First-principles data

crystal  symmetry  functional  result
CaHfSb₂  #160  r2SCAN+rVV10  number of electrons in occupied 5d states per Hf atom 2.9; number of electrons in occupied 5s states per Sb atom 1.6; E_F-referenced center of mass of the occupied Sb 5s partial DOS -9.46 eV; number of electrons in occupied 5p states per Sb atom 4.1; E_F-referenced center of mass of the occupied Sb 5p partial DOS -2.63 eV
Na₄Se₄Ti  #15  r2SCAN+rVV10  number of electrons in occupied 3d states per Ti atom 2.7; mean energy of the filled titanium 3d states measured from the valence band edge -1.92 eV; number of electrons in occupied 4p states per Se atom 5.0; mean energy of the filled selenium 4p states measured from the valence band edge -1.70 eV
AsPS₂Sc₄  #10  DFT (r2SCAN)  number of electrons in occupied 3p states per P atom 4.1; E_F-referenced center of mass of the occupied P 3p partial DOS -3.58 eV; number of electrons in occupied 3p states per S atom 4.8; E_F-referenced center of mass of the occupied S 3p partial DOS -5.29 eV
Y3Ga2Ge3  I4cm  DFT (r2SCAN)  number of electrons in occupied 4s states per Ge atom 1.3; E_F-referenced center of mass of the occupied Ge 4s partial DOS -8.38 eV; number of electrons in occupied 4p states per Ge atom 2.9; E_F-referenced center of mass of the occupied Ge 4p partial DOS -2.50 eV
CaRh₃Si₇  #167  DFT (r2SCAN)  number of electrons in occupied 4d states per Rh atom 8.4; E_F-referenced center of mass of the occupied Rh 4d partial DOS -3.45 eV; number of electrons in occupied 3p states per Si atom 2.7; E_F-referenced center of mass of the occupied Si 3p partial DOS -4.22 eV
MnIr3  Pmm2  DFT (r2SCAN)  number of electrons in occupied 3d states per Mn atom 5.6; E_F-referenced center of mass of the occupied Mn 3d partial DOS -2.94 eV; number of electrons in occupied 5d states per Ir atom 7.9; E_F-referenced center of mass of the occupied Ir 5d partial DOS -3.79 eV
AgAuF7  Pnma  DFT (r2SCAN)  number of electrons in occupied 4d states per Ag atom 9.3; mean energy of the filled silver 4d states measured from the valence band edge -2.02 eV; number of electrons in occupied 5d states per Au atom 7.9; mean energy of the filled gold 5d states measured from the valence band edge -5.59 eV; number of electrons in occupied 2p states per F atom 5.5; mean energy of the filled fluorine 2p states measured from the valence band edge -2.82 eV
full-Heusler Rh2MnSb  Fm-3m  DFT (r2SCAN)  number of electrons in occupied 4d states per Rh atom 8.5; E_F-referenced center of mass of the occupied Rh 4d partial DOS -3.28 eV; number of electrons in occupied 3d states per Mn atom 5.5; E_F-referenced center of mass of the occupied Mn 3d partial DOS -3.47 eV; number of electrons in occupied 5s states per Sb atom 1.5; E_F-referenced center of mass of the occupied Sb 5s partial DOS -11.40 eV
AuBiNi  #216  DFT (r2SCAN)  number of electrons in occupied 6p states per Bi atom 3.4; E_F-referenced center of mass of the occupied Bi 6p partial DOS -3.71 eV
W2Co5Rh  Amm2  DFT (r2SCAN)  number of electrons in occupied 5d states per W atom 5.0; E_F-referenced center of mass of the occupied W 5d partial DOS -3.39 eV; number of electrons in occupied 3d states per Co atom 7.8; E_F-referenced center of mass of the occupied Co 3d partial DOS -2.27 eV; number of electrons in occupied 4d states per Rh atom 8.2; E_F-referenced center of mass of the occupied Rh 4d partial DOS -3.69 eV
Ni₄Pt₅W  #123  DFT (r2SCAN)  number of electrons in occupied 5d states per W atom 4.9; E_F-referenced center of mass of the occupied W 5d partial DOS -3.47 eV; number of electrons in occupied 3d states per Ni atom 8.7; E_F-referenced center of mass of the occupied Ni 3d partial DOS -1.99 eV; number of electrons in occupied 5d states per Pt atom 9.0; E_F-referenced center of mass of the occupied Pt 5d partial DOS -3.93 eV
ZrNiAs  P63/mmc  DFT (r2SCAN)  number of electrons in occupied 4p states per As atom 3.9; E_F-referenced center of mass of the occupied As 4p partial DOS -4.61 eV
Ag2Se  Pnma  DFT (r2SCAN)  number of electrons in occupied 4d states per Ag atom 9.9; mean energy of the filled silver 4d states measured from the valence band edge -4.09 eV; number of electrons in occupied 4p states per Se atom 4.9; mean energy of the filled selenium 4p states measured from the valence band edge -3.12 eV
NbTaTi₁₄  #38  DFT (r2SCAN)  number of electrons in occupied 3d states per Ti atom 2.9; E_F-referenced center of mass of the occupied Ti 3d partial DOS -1.18 eV; number of electrons in occupied 5d states per Ta atom 4.2; E_F-referenced center of mass of the occupied Ta 5d partial DOS -1.68 eV; number of electrons in occupied 4d states per Nb atom 4.6; E_F-referenced center of mass of the occupied Nb 4d partial DOS -1.60 eV
C₂₂H₁₆N₂O₂  #2  r2SCAN+rVV10  number of electrons in occupied 2p states per C atom 2.7; mean energy of the filled carbon 2p states measured from the valence band edge -5.72 eV; number of electrons in occupied 1s states per H atom 0.6; mean energy of the filled hydrogen 1s states measured from the valence band edge -6.51 eV; number of electrons in occupied 2p states per O atom 4.7; mean energy of the filled oxygen 2p states measured from the valence band edge -3.78 eV
AuO₆SbTe  #163  DFT (r2SCAN)  number of electrons in occupied 5s states per Te atom 0.8; E_F-referenced center of mass of the occupied Te 5s partial DOS -11.65 eV; number of electrons in occupied 5p states per Te atom 1.3; E_F-referenced center of mass of the occupied Te 5p partial DOS -7.28 eV; number of electrons in occupied 2p states per O atom 4.9; E_F-referenced center of mass of the occupied O 2p partial DOS -4.54 eV
Fe5CuAl6  Cmmm  DFT (r2SCAN)  number of electrons in occupied 3d states per Fe atom 6.9; E_F-referenced center of mass of the occupied Fe 3d partial DOS -2.68 eV; number of electrons in occupied 3d states per Cu atom 9.7; E_F-referenced center of mass of the occupied Cu 3d partial DOS -4.01 eV; number of electrons in occupied 3p states per Al atom 2.5; E_F-referenced center of mass of the occupied Al 3p partial DOS -4.26 eV
La₂Ni₅Zn₅  #47  DFT (r2SCAN)  number of electrons in occupied 3d states per Zn atom 9.9; E_F-referenced center of mass of the occupied Zn 3d partial DOS -7.52 eV
AgSSb  #62  r2SCAN+rVV10  number of electrons in occupied 4d states per Ag atom 9.8; mean energy of the filled silver 4d states measured from the valence band edge -4.18 eV; number of electrons in occupied 5s states per Sb atom 1.7; mean energy of the filled antimony 5s states measured from the valence band edge -9.65 eV; number of electrons in occupied 5p states per Sb atom 3.0; mean energy of the filled antimony 5p states measured from the valence band edge -3.91 eV
In₂Ir₃V  #123  DFT (r2SCAN)  number of electrons in occupied 3d states per V atom 3.7; E_F-referenced center of mass of the occupied V 3d partial DOS -2.73 eV; number of electrons in occupied 5d states per Ir atom 8.1; E_F-referenced center of mass of the occupied Ir 5d partial DOS -2.97 eV; number of electrons in occupied 5s states per In atom 1.0; E_F-referenced center of mass of the occupied In 5s partial DOS -7.17 eV
Cu2Ga2TeSe3  C2  DFT (r2SCAN)  number of electrons in occupied 3d states per Cu atom 9.8; mean energy of the filled copper 3d states measured from the valence band edge -1.99 eV; number of electrons in occupied 4s states per Ga atom 1.1; mean energy of the filled gallium 4s states measured from the valence band edge -7.70 eV; number of electrons in occupied 4p states per Ga atom 1.7; number of electrons in occupied 5s states per Te atom 1.7
potassium tetracyanopalladate(II) (K₂Pd(CN)₄)  #14  DFT (r2SCAN)  number of electrons in occupied 3p states per K atom 6.0; mean energy of the filled potassium 3p states measured from the valence band edge -11.35 eV; number of electrons in occupied 4d states per Pd atom 8.8; mean energy of the filled palladium 4d states measured from the valence band edge -1.95 eV; number of electrons in occupied 2p states per C atom 2.5; mean energy of the filled carbon 2p states measured from the valence band edge -2.86 eV
As₄HfNi₄TiZr  #6  DFT (r2SCAN)  number of electrons in occupied 3d states per Ni atom 8.9; E_F-referenced center of mass of the occupied Ni 3d partial DOS -2.32 eV; number of electrons in occupied 4s states per As atom 1.5; E_F-referenced center of mass of the occupied As 4s partial DOS -12.31 eV; number of electrons in occupied 4p states per As atom 3.8; E_F-referenced center of mass of the occupied As 4p partial DOS -4.52 eV
Hf₅N₄  #166  DFT (r2SCAN)  number of electrons in occupied 5d states per Hf atom 2.5; E_F-referenced center of mass of the occupied Hf 5d partial DOS -3.76 eV; number of electrons in occupied 2p states per N atom 4.1; E_F-referenced center of mass of the occupied N 2p partial DOS -5.83 eV